Cs$_2$NaScCl$_6$ double perovskite, biaxially strained by -2% in the (001) plane
functional: HSE06
remark: doubtful
hole effective mass (harmonic mean over directions): 1.638 m0

monoclinic C$_{12}$H$_{30}$I$_4$N$_2$ (C2/m, no. 12), under 3 GPa pressure
functional: WC
remark: doubtful
hole effective mass (harmonic mean over directions): 2.825 m0

tetragonal ordered Ga$_{0.6}$Al$_{0.4}$As (I-4m2, no. 119), uniaxial ε_[100] = +3%, ε$_⊥$ = 0
functional: PBEsol
hole effective mass (harmonic mean over directions): 0.129 m0
strain energy: 7.893 meV/atom
uniaxial stress (tension positive): 3.713 GPa

orthorhombic SrPbSnO$_4$ (Cmcm, no. 63)
functional: PBEsol
remark: doubtful
hole effective mass (harmonic mean over directions): 1.234 m0